Calculated properties

Crystal  Space group  System  Functional  Remark  Lowest stable charge state [e]
sphalerite-type CdTe  -  $\mathrm{Nb_{Cd}}$ center  DD-RSH-CAM  -  0.00
ordered Ga$_{0.25}$Al$_{0.75}$P  P$\bar{4}$3m  $\mathrm{W_{Al}}$ center, alloy with an ordered atomic arrangement  DD-RSH-CAM  -  -1
rhombohedral LiNbO$_{3}$  R3c  $\mathrm{Rh_{Nb}}$ center  r2SCAN with HSE06 band edges  a further charge may be stable; a lower state may be missing  -3
zincite (ZnO)  -  $\mathrm{Pt_{i}}$ center  r2SCAN with HSE06 band edges  a further charge may be stable; a lower state may be missing  0.00
ordered Mg$_{0.75}$Cd$_{0.25}$Te  P$\bar{4}$3m  $\mathrm{Cu_{Mg}}$ center, alloy with an ordered atomic arrangement  HSE06  this method missed its lab check  -1
3R-MoS$_{2}$  -  $\mathrm{Pt_{Mo}}$ center  HSE06  a charge may not be stable  -2
monoclinic ZrO2  P21/c  Er on Zr's site  DD-RSH-CAM  a further charge may be stable; this method missed its lab check  -1
YAG (Y$_{3}$Al$_{5}$O$_{12}$)  Ia$\bar{3}$d  $\mathrm{Br_{O}}$ center  r2SCAN with HSE06 band edges  a further charge may be stable; this method missed its lab check  0.00
luzonite Ga3AlAs4  P-43m  Ru on Al's site, an ordered alloy  HSE06  a charge may not be stable  -2
YAl$_{3}$N$_{4}$  Cm  $\mathrm{Bi_{Y}}$ center, alloy with an ordered atomic arrangement  HSE06  a charge may not be stable  -1
ordered In$_{0.125}$Al$_{0.875}$N  Cm  $\mathrm{Ba_{In}}$ center, alloy with an ordered atomic arrangement  HSE06  not checked against measurements  -1
ordered GeSe$_{0.75}$S$_{0.25}$  P$\bar{1}$  $\mathrm{Bi_{S}}$ center, alloy with an ordered atomic arrangement  HSE06  a further charge may be stable; not checked against measurements  -1